Calculated properties

- SnGeTe2 (Cm), (010) surface, 6.4 Å film: HSE03 ionisation energy 4.64 eV
- ordered MoS0.5Se1.5 (P-6m2): HSE06 computed largest energy gap near the Fermi level 0.874 eV, computed E_LUMO − E_HOMO 0.874 eV
- ordered In0.75Ga0.25P (P-43m), neutral In-on-P antisite defect, 32-atom cell: PBEsol (remark: doubtful) net spin magnetic moment per cell 0.125 μ_B, maximum atom-resolved spin moment 0.009 μ_B
- ordered Hf0.5Zr0.5W2 (F-43m), neutral vacant W site, 24-atom cell: PBE average displacement of first-nearest-neighbor atoms away from the defect site -0.078 Å, maximum host-atom displacement 0.088 Å
- AuIn2(110) surface (Fm-3m), 11.6 Å film: r²SCAN avg. NN distance r_NN 2.827 Å, separation of the film's two opposite outermost atomic planes 9.640 Å, shortest nearest-neighbor distance 2.781 Å
- ordered NiGe0.5Si0.5, film with its surfaces parallel to the (100) planes, about 9 Å thick, with Pd for the outermost Ge: PBEsol density of states within about 0.2 eV of the Fermi energy 0.497 states/eV per atom
- Pt(001) surface, 9.9 Å film: r²SCAN surface energy 2.07 J m⁻² [experimental value: Pt (Fm-3m): mean surface energy = 2.28 J/m² (solid at melting point)]
- ordered GaP0.5As0.5(110) surface (C2/m), 7.6 Å film: PBE work function 5.09 eV
- HgZnS2 (P3m1): LDA a-axis lattice constant 3.911 Å, unit-cell edge length c 26.07 Å
- Hf2CO(10-10) surface (R-3m), 5.6 Å film: PBE (remark: doubtful: it includes the strain energy of another functional's geometry) surface energy 2.60 J m⁻²
- ordered ZnSe0.5Te0.5(11-20) surface (P3m1), 6.2 Å film: PW91 (remark: doubtful: it includes the strain energy of another functional's geometry) surface energy 0.28 J m⁻²
- stannite Cu2CdSnTe4, substitutional Pd on the Cu site, 1 in 8: PBEsol (remark: doubtful) net spin magnetic moment per cell 0.468 μ_B, maximum atom-resolved spin moment 0.105 μ_B